Relaxed structures from a DFT study of Fe on Ga's site near the interface of amorphous Al2O3 on amorphous InGaZnO4

They can include metastable forms and reference structures, such as a clean host or a free molecule. Learned potentials proposed many of the starting structures, and made any amorphous part.

A periodic cell (Al52FeGa19In20O158Zn20, charge +2, net moment 3 μB), relaxed in r2SCAN:
270
Lattice="11 0 0 0 11 0 0 0 25.6374" pbc="T T T"
O 7.597 9.482 0.241
O 0.295 9.905 0.238
Fe 8.182 3.697 0.42
In 2.58 3.95 0.492
Zn 6.812 0.179 0.655
Zn 3.617 0.532 0.717
O 5.726 7.182 0.67
O 8.856 5.199 1.043
Ga 5.697 5.318 1.111
In 3.593 7.519 1.1
O 1.405 7.709 1.129
In 9.431 9.094 1.099
O 5.973 3.244 1.193
In 10.983 6.138 1.194
O 3.842 5.385 1.322
O 3.083 2.224 1.634
O 9.064 2.72 1.568
Zn 0.034 2.847 1.65
O 3.365 9.75 1.554
O 0.337 0.951 1.719
Zn 1.503 9.628 1.84
O 5.576 0.326 2.162
O 0.858 4.453 2.206
O 9.682 7.427 2.51
Ga 5.833 2.08 2.58
O 8.859 10.478 2.612
O 6.41 5.564 2.886
Zn 8.415 5.844 3.034
O 4.361 7.703 3.106
Ga 10.434 0.251 3.159
Ga 2.902 2.009 3.44
In 4.361 9.887 3.442
O 0.457 9.666 3.496
Zn 8.88 2.818 3.587
O 7.239 1.908 3.738
O 1.136 6.681 3.671
O 4.655 2.656 3.902
Zn 5.029 4.692 4.042
Ga 1.344 4.833 3.992
Ga 10.799 7.905 3.959
O 2.926 0.311 4.077
O 9.308 4.539 4.219
Zn 2.944 7.097 4.309
In 6.088 7.369 4.324
O 10.115 1.49 4.444
O 1.673 2.965 4.359
O 6.164 9.443 4.369
In 7.613 10.912 4.401
O 3.222 5.157 4.58
O 7.985 6.911 5.009
Zn 1.68 10.129 5.023
O 3.067 8.813 5.159
O 6.229 4.151 5.526
Ga 5.692 2.372 5.567
Zn 0.126 2.759 5.658
O 10.715 8.044 5.746
O 8.939 10.145 5.81
O 0.801 4.819 5.87
In 8.29 4.982 5.973
O 6.654 0.917 6.052
O 5.118 6.779 6.12
In 2.755 3.989 6.365
O 4.098 2.267 6.57
Zn 0.321 6.458 6.732
In 8.762 8.218 6.693
O 0.993 10.665 6.758
In 3.975 8.257 6.975
In 9.945 0.406 7.115
Zn 2.751 0.842 7.118
O 9.709 2.534 7.103
O 1.473 2.466 7.179
Zn 5.65 5.356 7.403
O 9.436 6.237 7.384
O 4.213 10.349 7.384
O 1.844 7.547 7.588
O 7.43 4.436 7.805
O 7.011 8.771 7.789
Ga 0.92 9.147 7.848
In 6.38 10.811 7.787
O 3.976 4.473 7.994
O 10.183 8.909 8.443
O 8.359 0.366 8.512
In 8.03 2.561 8.55
Ga 4.343 2.691 8.538
O 6.014 1.888 8.64
In 0.227 3.063 8.778
Zn 8.53 5.536 9.032
O 3.293 1.141 9.109
O 4.222 8.265 9.097
O 10.868 0.994 9.274
O 5.933 6.062 9.298
O 1.961 9.689 9.345
Ga 3.87 10.157 9.292
O 9.45 3.848 9.647
Zn 2.263 7.516 9.578
In 6.329 8.116 9.661
O 5.654 10.399 9.936
Zn 1.578 0.492 9.976
O 1.653 3.9 10.007
Ga 9.997 7.954 10.06
O 8.322 7.103 10.208
O 4.502 3.386 10.381
Ga 4.696 5.252 10.367
O 0.47 6.93 10.373
In 9.315 0.234 10.493
Zn 5.969 1.406 10.568
O 7.896 1.788 10.688
O 3.185 6.35 10.793
Ga 2.836 2.989 11.178
O 9.754 9.371 11.269
O 2.076 1.38 11.58
In 1.202 5.337 11.61
In 9.138 3.09 11.707
O 3.428 9.342 11.774
O 5.41 5.897 12.04
Zn 7.492 6.388 11.973
Ga 4.229 7.485 11.973
O 5.934 8.424 11.986
O 5.161 1.226 12.277
O 10.969 3.668 12.299
Zn 5.086 10.309 12.272
O 10.061 1.027 12.437
O 8.109 4.685 12.477
O 2.798 4.166 12.569
Ga 0.859 1.259 12.919
Ga 9.815 8.935 13.069
O 8.322 7.779 13.258
Ga 2.306 9.139 13.256
Zn 4.335 4.845 13.43
O 0.558 8.291 13.386
O 3.241 7.379 13.497
O 0.594 5.62 13.647
Ga 5.953 2.021 13.685
O 7.82 2.218 13.754
Ga 6.702 8.462 13.799
O 1.495 10.766 13.811
O 5.871 3.825 14.034
Al 0.045 4.009 14.094
Al 7.721 4.104 14.093
O 6.287 10.22 14.057
O 0.735 2.361 14.355
O 9.521 10.017 14.529
Al 0.666 7.014 14.624
In 9.329 1.132 14.776
O 9.407 3.848 14.873
O 7.443 5.609 15.082
O 3.085 9.272 15.076
O 5.729 7.635 15.239
O 4.11 5.717 15.325
Al 3.632 7.546 15.304
O 5.347 1.469 15.383
Al 1.895 10.477 15.548
O 10.219 7.29 15.582
Al 6.211 10.951 15.666
O 3.048 3.395 15.771
Al 5.8 5.745 15.845
O 1.97 6.803 15.752
O 0.67 4.262 16.008
Al 2.448 5.058 16.043
Al 8.666 6.527 16.018
Al 9.819 9.035 15.997
Al 1.375 2.512 16.064
O 7.857 0.348 16.221
O 2.22 0.994 16.287
O 8.191 8.284 16.333
O 0.449 9.719 16.349
Al 4.597 2.793 16.375
O 10.499 1.901 16.544
Al 9.787 3.61 16.684
O 5.718 4.15 16.789
O 5.548 9.782 16.801
Al 6.525 8.251 16.941
O 8.953 5.217 17.216
O 8.063 2.875 17.256
O 3.958 7.706 17.265
O 6.644 6.424 17.4
Al 7.266 4.402 17.618
O 2.732 10.199 17.748
Al 7.904 1.204 17.77
O 2.486 5.228 17.825
Al 4.193 9.349 17.837
O 4.286 1.966 17.892
O 1.536 2.597 18.041
Al 2.639 1.077 18.12
Al 0.986 9.629 18.054
Al 2.721 6.906 18.268
O 10.336 3.567 18.504
O 1.349 7.968 18.52
O 6.489 0.58 18.64
Al 10.874 1.813 18.619
O 10.184 9.129 18.568
Al 1.165 4.304 18.651
O 6.779 8.542 18.722
O 0.847 0.23 18.841
O 9.305 0.864 18.788
O 0.147 5.763 19.03
Al 7.217 6.83 19.165
Al 10.692 7.474 19.203
O 7.484 4.788 19.342
Al 9.449 5.057 19.252
Al 5.117 1.574 19.434
O 8.968 6.865 19.395
O 4.568 9.386 19.632
Al 9.481 10.342 19.661
Al 6.395 10.018 19.777
O 3.334 0.962 19.874
O 3.468 6.783 19.881
O 1.921 4.223 20.323
O 5.973 2.852 20.436
O 5.951 6.429 20.356
O 0.442 1.945 20.46
O 7.998 10.21 20.526
Al 0.976 0.23 20.718
Al 4.845 7.807 20.727
Al 6.144 4.663 20.776
O 5.562 0.401 20.863
O 2.11 9.809 20.86
Al 3.789 10.566 20.912
O 9.749 4.657 20.984
Al 2.967 5.498 20.954
O 0.141 7.53 21.003
O 10.472 10.338 21.088
Al 1.35 2.996 21.478
O 6.186 8.817 21.478
O 4.354 4.626 21.631
Al 6.574 1.681 21.8
Al 0.011 5.686 21.847
Al 1.744 8.295 21.821
O 1.734 6.364 21.968
O 3.611 8.184 22.031
Al 7.593 9.633 22.144
O 8.244 2.308 22.221
O 7.173 4.866 22.291
Al 8.791 4.108 22.374
O 1.007 0.489 22.545
O 2.729 2.448 22.503
O 0.567 4.045 22.651
O 3.872 10.922 22.742
Al 4.148 3.412 22.915
Al 10.608 10.263 22.887
O 6.98 0.116 23.011
O 9.068 9.084 22.994
O 5.63 2.466 23.107
O 9.817 5.99 23.103
Al 2.488 0.855 23.325
O 0.774 8.873 23.286
O 5.036 6.421 23.634
Al 6.597 5.764 23.713
Al 4.172 7.893 23.66
Al 5.349 10.813 23.72
Al 9.284 7.482 23.794
Al 8.716 1.731 23.861
O 9.332 3.523 24.109
O 9.996 0.528 24.185
O 7.591 7.165 24.213
Al 0.088 3.933 24.325
O 5.368 9.122 24.278
O 4.071 3.506 24.689
O 2.825 8.004 24.751
O 2.179 0.542 24.991
Al 5.726 2.684 24.991
Al 1.056 8.388 25.031
O 6.692 4.588 25.074
O 5.208 0.852 25.159
O 7.527 2 25.19
O 0.975 5.144 25.234
Al 6.577 8.221 25.223
O 0.567 2.571 25.339
O 10.26 7.654 25.273
Al 0.459 0.732 25.498

A periodic cell (Al52FeGa19In20O158Zn20, charge -2, net moment 3 μB), relaxed in r2SCAN:
270
Lattice="11 0 0 0 11 0 0 0 25.6374" pbc="T T T"
O 7.588 9.476 0.221
O 0.325 9.992 0.212
In 2.539 3.962 0.444
Fe 8.183 3.741 0.593
O 5.715 7.161 0.592
Zn 6.987 0.283 0.65
Zn 3.562 0.603 0.669
Ga 5.709 5.271 1.035
In 3.601 7.518 1.047
O 1.437 7.796 1.141
In 9.439 9.148 1.073
O 5.864 3.195 1.152
O 9.135 5.297 1.195
In 0.027 6.205 1.243
O 3.849 5.384 1.267
O 3.368 9.858 1.548
O 3.094 2.252 1.625
Zn 10.884 3.006 1.579
O 0.445 1.05 1.713
O 9.06 2.545 1.814
Zn 1.486 9.746 1.833
O 0.975 4.473 2.194
O 5.864 0.295 2.347
O 8.796 10.645 2.456
Ga 5.8 2.123 2.577
O 9.628 7.619 2.57
O 6.393 5.573 2.849
Ga 10.354 0.422 3.032
Zn 8.476 5.842 2.972
O 4.286 7.724 3.056
Ga 2.824 2.065 3.41
In 4.282 9.905 3.449
O 0.391 9.807 3.479
Zn 8.834 2.902 3.66
O 1.015 6.746 3.679
O 7.114 2.121 3.886
O 4.58 2.712 3.874
Zn 4.979 4.714 3.955
Ga 1.337 4.895 3.979
Ga 10.732 8.062 3.984
O 2.911 0.386 4.104
In 7.369 10.925 4.125
Zn 2.846 7.161 4.232
O 9.377 4.59 4.319
In 6.018 7.325 4.278
O 1.661 3.033 4.409
O 6.016 9.389 4.446
O 10.131 1.485 4.522
O 3.201 5.238 4.557
O 7.917 6.916 5.007
Zn 1.605 10.249 5.012
O 2.943 8.864 5.11
Ga 5.712 2.432 5.484
O 6.143 4.255 5.541
O 8.753 10.069 5.472
Zn 0.113 2.994 5.677
O 10.661 8.163 5.794
O 6.538 0.874 5.939
O 0.854 4.941 5.902
In 8.249 5.026 5.985
O 5.058 6.854 6.13
In 2.792 4.068 6.373
In 9.774 0.55 6.474
O 4.131 2.345 6.586
In 8.646 8.257 6.59
Zn 0.268 6.551 6.742
O 0.84 10.772 6.735
In 3.855 8.312 6.923
O 9.716 2.641 7.042
Zn 2.708 0.953 7.107
O 1.484 2.554 7.191
O 4.111 10.417 7.324
Zn 5.628 5.409 7.362
O 9.389 6.329 7.408
O 1.738 7.686 7.615
In 6.32 10.832 7.676
O 7.402 4.44 7.809
O 7.023 8.835 7.817
Ga 0.801 9.296 7.876
O 8.413 0.424 8.121
O 3.985 4.526 8.05
In 8.066 2.555 8.494
Ga 4.39 2.72 8.542
O 6.052 1.877 8.643
O 10.107 9.054 8.63
In 0.229 3.057 8.806
Zn 8.515 5.521 9.032
O 3.287 1.197 9.138
O 4.171 8.335 9.05
Ga 3.835 10.234 9.225
O 5.924 6.122 9.265
O 1.922 9.778 9.354
O 10.892 1.157 9.631
O 9.409 3.811 9.645
Zn 2.254 7.614 9.577
In 6.29 8.158 9.66
O 5.634 10.409 9.863
O 1.714 3.881 10.002
In 9.316 10.887 9.955
Zn 1.597 0.523 10.135
Ga 9.99 7.889 10.132
O 8.32 7.057 10.249
Ga 4.689 5.274 10.31
O 4.556 3.405 10.383
O 0.501 6.922 10.389
Zn 6.076 1.299 10.558
O 8.033 1.479 10.591
O 3.202 6.4 10.761
Ga 2.893 2.971 11.176
O 9.787 9.357 11.31
In 1.257 5.326 11.576
O 2.179 1.379 11.732
In 9.192 2.819 11.667
O 3.376 9.342 11.84
O 5.441 5.91 12.005
Zn 7.528 6.24 11.955
Ga 4.225 7.494 11.973
O 5.891 8.473 11.974
O 10.954 3.687 12.166
O 5.209 1.221 12.261
Zn 5.027 10.317 12.325
O 8.133 4.496 12.402
O 2.856 4.206 12.521
O 10.136 1.119 12.822
Ga 0.964 1.27 13.093
Ga 9.802 8.893 13.09
O 8.304 7.711 13.219
Ga 2.292 9.11 13.333
Zn 4.365 4.879 13.413
O 0.561 8.244 13.429
O 3.272 7.327 13.513
Ga 5.926 2.02 13.711
O 0.638 5.558 13.666
O 7.778 2.166 13.829
Ga 6.694 8.419 13.761
Al 0.013 3.96 13.912
O 1.518 10.738 13.948
O 5.875 3.828 14.027
Al 7.766 4.031 14.061
O 6.271 10.177 14.063
O 1.019 2.589 14.354
O 9.494 9.899 14.577
Al 0.672 6.945 14.65
In 9.307 1.032 14.803
O 9.485 3.837 14.838
O 7.474 5.549 15.036
O 3.111 9.209 15.113
O 5.748 7.584 15.219
O 4.143 5.671 15.348
Al 3.665 7.486 15.324
O 5.323 1.423 15.4
O 10.22 7.198 15.599
Al 1.946 10.407 15.689
Al 6.199 10.903 15.669
Al 5.841 5.645 15.827
O 1.992 6.75 15.753
O 3.079 3.38 15.864
Al 8.659 6.449 16.043
Al 9.834 8.939 16.033
Al 1.401 2.512 16.118
Al 2.491 5.037 16.115
O 7.843 0.252 16.237
O 2.235 0.981 16.323
O 10.539 1.859 16.439
Al 4.595 2.723 16.442
O 0.705 4.25 16.369
O 8.202 8.205 16.355
O 0.451 9.639 16.402
Al 9.851 3.56 16.677
O 5.752 4.062 16.793
O 5.535 9.725 16.785
Al 6.519 8.188 16.921
O 8.081 2.758 17.206
O 8.925 5.109 17.191
O 3.98 7.652 17.284
O 6.654 6.359 17.363
Al 7.301 4.266 17.625
O 2.714 10.127 17.689
Al 7.904 1.113 17.783
Al 4.196 9.298 17.842
O 4.277 1.885 17.946
O 2.605 5.214 17.879
O 1.534 2.53 18.11
Al 0.97 9.552 18.122
Al 2.615 1.013 18.174
Al 2.769 6.876 18.349
O 10.276 3.467 18.537
Al 1.145 4.312 18.511
O 6.485 0.496 18.643
O 1.38 7.91 18.564
O 10.197 9.064 18.621
Al 10.889 1.78 18.713
O 6.777 8.477 18.694
O 9.329 0.79 18.769
O 0.861 0.187 18.857
O 0.096 5.722 18.859
Al 7.211 6.763 19.133
O 7.49 4.663 19.336
Al 9.464 5.007 19.255
Al 10.694 7.399 19.291
O 8.938 6.789 19.357
Al 5.092 1.442 19.483
O 4.567 9.297 19.61
Al 9.482 10.287 19.689
Al 6.389 9.92 19.791
O 3.323 0.8 19.904
O 3.49 6.75 19.957
O 1.873 4.269 20.275
O 5.95 6.331 20.299
O 5.959 2.737 20.438
O 0.442 1.912 20.497
O 7.99 10.165 20.523
Al 0.98 0.192 20.75
Al 6.123 4.566 20.75
Al 4.88 7.718 20.753
O 2.018 9.714 20.817
O 5.546 0.274 20.869
O 9.782 4.693 21.008
Al 2.957 5.462 21.025
O 0.106 7.435 21.011
Al 3.74 10.351 20.991
O 10.434 10.387 21.119
Al 1.345 3.04 21.44
O 6.258 8.701 21.419
O 4.374 4.537 21.589
Al 6.555 1.553 21.815
Al 1.643 8.174 21.774
Al 0.125 5.768 21.878
O 3.667 8.383 21.968
O 1.919 6.35 22.136
Al 7.595 9.579 22.149
O 8.223 2.189 22.161
Al 8.759 3.961 22.241
O 7.178 4.802 22.239
O 2.736 2.418 22.403
O 1.032 0.43 22.552
O 0.663 4.088 22.638
O 3.863 10.919 22.788
Al 4.149 3.345 22.886
Al 10.608 10.254 22.907
O 6.925 0.03 22.99
O 9.069 9.072 23.015
O 5.615 2.379 23.1
Al 2.49 0.886 23.3
O 10.055 6.003 23.264
O 0.762 8.854 23.282
O 5.066 6.489 23.4
Al 4.162 7.931 23.593
Al 6.583 5.74 23.652
Al 9.343 7.472 23.819
Al 5.335 10.81 23.781
Al 8.757 1.795 23.877
O 9.345 3.532 23.899
O 10.011 0.557 24.177
O 7.62 7.124 24.172
Al 0.009 4.151 24.263
O 5.381 9.101 24.255
O 4.029 3.448 24.643
O 2.847 8.05 24.73
O 2.152 0.694 24.969
Al 5.752 2.681 24.984
O 6.56 4.586 25.005
Al 1.063 8.434 25.028
O 7.523 1.917 25.148
O 5.204 0.824 25.23
O 1.016 5.239 25.239
Al 6.604 8.207 25.183
O 0.469 2.709 25.304
O 10.277 7.74 25.304
Al 0.441 0.855 25.485

A periodic cell (Al52FeGa19In20O158Zn20, net moment 5 μB), relaxed in r2SCAN:
270
Lattice="11 0 0 0 11 0 0 0 25.6374" pbc="T T T"
Fe 8.336 3.692 0.166
O 9.705 4.96 0.238
O 7.61 9.452 0.238
O 0.351 10.023 0.24
In 2.576 3.934 0.396
Zn 6.937 0.215 0.648
O 5.748 7.162 0.619
Zn 3.552 0.591 0.658
Ga 5.719 5.272 1.042
In 3.634 7.5 1.043
O 5.888 3.201 1.136
In 9.475 9.151 1.056
In 0.157 6.187 1.163
O 1.477 7.828 1.15
O 3.878 5.364 1.316
Zn 10.835 3.045 1.539
O 3.092 2.243 1.613
O 3.409 9.859 1.557
O 0.323 1.106 1.71
O 8.918 2.847 1.726
Zn 1.532 9.75 1.825
O 0.92 4.479 2.222
O 5.896 0.294 2.362
O 9.646 7.433 2.511
O 8.833 10.589 2.503
Ga 5.881 2.131 2.565
O 6.489 5.568 2.834
Ga 10.394 0.366 3.082
O 4.337 7.726 3.066
Zn 8.423 6.016 3.274
Ga 2.869 2.064 3.402
O 0.408 9.751 3.46
In 4.312 9.917 3.452
Zn 8.857 2.917 3.626
O 1.098 6.741 3.657
O 7.174 2.093 3.886
O 4.636 2.696 3.86
Zn 5.038 4.702 3.941
Ga 10.777 7.989 3.93
Ga 1.381 4.888 3.968
O 2.899 0.373 4.08
Zn 2.902 7.148 4.241
In 7.403 10.921 4.163
O 9.351 4.614 4.32
O 1.712 3.027 4.413
In 5.984 7.352 4.358
O 10.131 1.494 4.516
O 3.253 5.221 4.543
O 6.026 9.412 4.49
Zn 1.621 10.218 5.012
O 7.88 6.903 5.071
O 2.971 8.856 5.11
Ga 5.726 2.423 5.498
O 6.184 4.241 5.543
O 8.78 10.082 5.53
Zn 0.144 2.97 5.667
O 10.629 8.086 5.724
O 0.873 4.93 5.877
O 6.588 0.892 5.971
In 8.278 4.962 6.057
O 5.029 6.841 6.17
In 2.81 4.036 6.343
In 9.773 0.579 6.529
O 4.14 2.319 6.573
Zn 0.284 6.536 6.73
In 8.694 8.263 6.652
O 0.829 10.75 6.71
In 3.832 8.312 6.948
O 9.68 2.686 7.013
Zn 2.721 0.942 7.109
O 1.476 2.538 7.182
O 4.116 10.407 7.322
Zn 5.618 5.407 7.406
O 9.407 6.292 7.42
O 1.724 7.696 7.603
In 6.338 10.823 7.69
O 7.027 8.814 7.821
O 7.386 4.441 7.863
Ga 0.801 9.311 7.896
O 3.97 4.502 8.019
O 8.426 0.426 8.179
In 8.059 2.556 8.542
Ga 4.387 2.719 8.552
O 10.092 9.018 8.571
O 6.048 1.879 8.656
In 0.233 3.064 8.805
O 3.299 1.18 9.121
Zn 8.532 5.512 9.073
O 4.158 8.333 9.059
Ga 3.845 10.227 9.231
O 5.886 6.121 9.291
O 1.921 9.77 9.354
O 10.923 1.099 9.466
Zn 2.232 7.596 9.583
O 9.431 3.805 9.66
In 6.273 8.152 9.672
O 5.666 10.397 9.822
O 1.683 3.888 10.017
Zn 1.611 0.531 10.107
Ga 9.971 7.897 10.105
In 9.33 10.966 10.052
O 8.299 7.074 10.231
O 4.522 3.414 10.383
Ga 4.672 5.279 10.367
O 0.466 6.91 10.358
Zn 6.065 1.282 10.566
O 8.022 1.533 10.605
O 3.177 6.403 10.772
Ga 2.869 2.989 11.2
O 9.758 9.361 11.276
In 1.193 5.317 11.6
O 2.158 1.38 11.698
In 9.172 2.856 11.745
O 3.369 9.357 11.827
O 5.417 5.923 12.034
Zn 7.507 6.282 11.976
Ga 4.205 7.505 11.979
O 5.88 8.478 11.955
O 5.185 1.218 12.248
O 10.948 3.666 12.26
O 8.093 4.535 12.39
Zn 4.987 10.321 12.392
O 2.833 4.223 12.534
O 10.101 1.04 12.718
Ga 0.92 1.242 13.04
Ga 9.79 8.927 13.079
O 8.289 7.75 13.199
Ga 2.276 9.115 13.325
Zn 4.336 4.884 13.446
O 0.535 8.264 13.399
O 3.244 7.348 13.51
O 0.588 5.601 13.633
Ga 5.914 2.024 13.694
O 7.772 2.171 13.747
Ga 6.679 8.429 13.768
O 1.504 10.734 13.924
O 5.86 3.828 14.023
Al 0.059 3.984 14.058
Al 7.736 4.054 14.052
O 6.237 10.183 14.061
O 0.981 2.496 14.331
Al 0.645 6.973 14.635
O 9.478 9.931 14.565
In 9.298 1.063 14.774
O 9.425 3.795 14.826
O 7.455 5.574 15.026
O 3.099 9.223 15.109
O 5.73 7.596 15.217
O 4.118 5.684 15.347
Al 3.635 7.497 15.328
O 5.31 1.438 15.382
O 10.193 7.225 15.581
O 1.964 6.765 15.742
Al 1.925 10.418 15.672
Al 6.176 10.916 15.671
O 3.059 3.389 15.839
Al 5.82 5.67 15.828
Al 8.638 6.473 16.041
Al 9.815 8.963 16.021
Al 1.388 2.507 16.084
O 0.653 4.256 16.072
Al 2.435 5.038 16.09
O 7.823 0.286 16.215
O 2.22 0.984 16.321
O 8.182 8.234 16.346
O 10.519 1.867 16.449
Al 4.58 2.743 16.422
O 0.434 9.651 16.395
Al 9.812 3.563 16.661
O 5.736 4.082 16.785
O 5.517 9.735 16.789
Al 6.507 8.205 16.924
O 8.068 2.781 17.216
O 8.92 5.128 17.182
O 3.953 7.646 17.284
O 6.651 6.373 17.362
Al 7.284 4.293 17.62
O 2.7 10.135 17.693
Al 7.894 1.13 17.772
Al 4.172 9.296 17.838
O 4.262 1.899 17.925
O 2.509 5.199 17.862
O 1.519 2.577 18.074
Al 0.959 9.563 18.115
Al 2.601 1.029 18.157
Al 2.734 6.863 18.342
O 10.291 3.5 18.514
O 6.475 0.509 18.64
O 1.368 7.922 18.576
O 10.195 9.079 18.631
Al 10.876 1.795 18.686
Al 1.154 4.297 18.67
O 6.761 8.485 18.697
O 0.859 0.212 18.845
O 9.317 0.81 18.763
O 0.104 5.726 18.91
Al 7.209 6.777 19.136
O 7.482 4.683 19.335
Al 9.455 5.027 19.253
Al 10.693 7.416 19.318
O 8.937 6.805 19.355
Al 5.075 1.458 19.457
O 4.555 9.306 19.611
Al 9.481 10.309 19.683
Al 6.385 9.933 19.782
O 3.317 0.822 19.894
O 3.481 6.725 19.943
O 5.955 6.351 20.316
O 5.931 2.756 20.421
O 1.865 4.256 20.37
O 0.447 1.943 20.486
O 7.988 10.165 20.513
Al 0.986 0.217 20.734
Al 6.125 4.583 20.747
Al 4.867 7.735 20.725
O 2.025 9.728 20.832
O 5.54 0.285 20.866
O 9.763 4.699 21.01
O 0.102 7.434 21.044
Al 3.734 10.379 20.971
Al 2.968 5.469 21.062
O 10.44 10.408 21.109
O 6.241 8.723 21.43
Al 1.286 3.032 21.549
O 4.396 4.558 21.616
Al 6.54 1.566 21.752
Al 1.656 8.166 21.778
Al 0.128 5.742 21.9
O 3.662 8.333 21.973
O 8.225 2.144 22.05
Al 7.615 9.566 22.133
Al 8.76 3.899 22.211
O 1.913 6.336 22.162
O 7.185 4.773 22.251
O 1.035 0.463 22.542
O 2.735 2.448 22.46
O 0.544 4.065 22.722
O 3.869 10.917 22.784
Al 4.178 3.348 22.889
Al 10.631 10.247 22.884
O 6.994 0.05 23
O 9.092 9.056 22.996
O 5.635 2.346 23.096
Al 2.494 0.888 23.303
O 10.082 5.984 23.314
O 0.792 8.873 23.288
O 5.096 6.471 23.506
Al 4.187 7.923 23.596
Al 8.673 1.63 23.749
Al 6.633 5.746 23.652
Al 5.362 10.808 23.742
Al 9.378 7.476 23.824
O 9.238 3.408 23.9
O 10 0.512 24.155
O 7.658 7.132 24.176
O 5.418 9.106 24.236
Al 10.867 4.341 24.398
O 4.12 3.461 24.653
O 2.89 8.096 24.75
O 2.141 0.717 24.975
Al 5.74 2.607 24.993
Al 1.11 8.475 25.025
O 7.529 1.87 25.118
O 6.704 4.635 25.067
O 5.211 0.79 25.227
O 1.243 5.287 25.183
Al 6.617 8.195 25.173
O 0.439 2.752 25.308
O 10.32 7.768 25.309
Al 0.419 0.906 25.468
